DFT results

intermediate of the gas-phase ligand exchange MoO2(acac)2 + SiH3N(CH3)2 → MoO2(N(CH3)2)(acac) + SiH3OC(CH3)(CHC(CH3)(O)), singlet, with both the old and the new bonds; acac: acetylacetonate by ωB97X-V => Hirshfeld group charge Q of the atoms originating from the first reactant 0.11 e
the product complex of the gas-phase ligand exchange ReCl5 + SiH(CH3)3 → ReHCl4 + SiCl(CH3)3, triplet by ωB97X-V => Hirshfeld group charge Q of the atoms originating from the first reactant -0.21 e, α minus β electron population on the first reactant's atoms 2.01
gas-phase adduct of RuCl4 with H2O2 preceding protonolysis to Ru(OOH)Cl3 and HCl, in the singlet electronic state by ωB97X-D3(BJ) => Hirshfeld group charge Q of the atoms originating from the first reactant -0.10 e